Calculated properties

[optB88-vdW//rev-vdW-DF2] the reaction Ir(cod)(Cp)* → Ir(cyclo[CCHCHCHCH])(cod)* + H* on Ir(211) precovered with 7.7 CO per nm², 1.82 nm² cell, cod: 1,5-cyclooctadiene (remark: the same calculation in rev-vdW-DF2 missed its lab check on clean surfaces' barriers; the saddle has no imaginary mode on a rigid slab; the barrier may be too low, as DFT didn't follow the whole path; the clean surface was searched harder than the layer; it binds differently on the clean surface; the clean surface's value is doubtful): transition-state destabilisation relative to the clean surface, both energies referenced to the gas (positive = less stable) = 1.64 eV